Computed values

According to r2SCAN+U, CuCo₂(PO₄)₂ [P1̄] has an O 2p orbital occupancy per atom of 5.1 and a DOS-weighted average of E − E_VBM over occupied O 2p states of -3.86 eV.